Calculations on O2-LiCoO2 (11-20) (7.0 Å thick) with PBE (remark: doubtful: it includes the strain energy of another functional's geometry) yield a surface energy of 2.06 J/m2.

With BLYP, we obtain for Sc3AlN4 (010) (No. 12) (7.7 Å thick) (remark: doubtful: it includes the strain energy of another functional's geometry) a surface energy of 2.48 J/m2.

With PBEsol, we obtain for the (001) surface of rock-salt PbSe (Fm-3m) (15.4 Å film) a surface energy of 0.26 J/m2.

Calculations on the (100) surface of FeB-type TiSi (Pnma) (12.8 Å film) with PET-OMAD-S (machine-learned potential) yield a surface energy of 2.50 J/m2.

With PBEsol, we obtain for InAlN2 (11-20) (No. 156) (8.3 Å thick) a surface energy of 1.52 J/m2.

With PBE, we obtain for the (11-20) surface of LiNbO3-type LiOsO3 (R3c) (10.1 Å film) (remark: doubtful: it includes the strain energy of another functional's geometry) a surface energy of 1.21 J/m2.

Calculations on the (110) surface of MgLuLi2 (Fm-3m) (7.5 Å film) with MACE-MPA-0 (machine-learned potential) yield a surface energy of 0.73 J/m2.

With MACE-MPA-0+D3(BJ) (machine-learned potential), we obtain for the (11-20) surface of In2GaP3 (P3m1) (10.1 Å film) a surface energy of 0.78 J/m2.

Calculations on baddeleyite-type TaNO (010) (10.1 Å thick) with PBEsol yield a surface energy of 3.33 J/m2.

With PBEsol, we obtain for LaYS3 (11-20) (No. 156) (9.0 Å thick) a surface energy of 0.67 J/m2.

With MACE-MPA-0 (machine-learned potential), we obtain for the (11-20) surface of PtCoO2 (R-3m) (8.6 Å film) a surface energy of 0.98 J/m2.

Calculations on the (001) surface of mattagamite (CoTe2) (7.8 Å thick) with PBE yield a surface energy of 0.54 J/m2.

Calculations on ScInN2 (10-10) (No. 166) (5.6 Å thick) with MACE-MPA-0 (machine-learned potential) yield a surface energy of 1.80 J/m2.

Calculations on MoN (11-20) (No. 194) (7.1 Å thick) with vdW-DF-cx (remark: doubtful: it includes the strain energy of another functional's geometry) yield a surface energy of 3.00 J/m2.

Calculations on rock salt TaC (001) (4.5 Å thick) with MS2 (remark: doubtful: it includes the strain energy of another functional's geometry) yield a surface energy of 1.99 J/m2. Measurements on TaC (phase not stated) find a mean surface energy of 1.29 J/m² (1373 K).

Calculations on TiCoCuAl (110) (No. 99) (7.9 Å thick) with PBEsol yield a surface energy of 1.87 J/m2.